DFT results

DFT (PBEsol) predicts that zirconium nitride (ZrN) [P63/mmc] (remark: doubtful: it includes the strain energy of another functional's geometry) has a relative energy (rocksalt phase = 0) of 372.4 meV atom⁻¹.

DFT (PBE) predicts that calcium lead niobium oxide (CaPbNb2O6) [P4/mmm] has a calculated band gap of 0.0 eV.

PBEsol+D3 gives lead zinc iodide (Pb2ZnI6) [P3m1] a harmonic mean of the directional hole effective masses of 0.433 m_e.

PBE0 gives In4S5Se [C2] ((010) biaxial strain, ε = +2.4%) (remark: doubtful: the step to a band edge, which was taken from another method's bands, may not hold here) a calculated min. direct gap of 1.414 eV.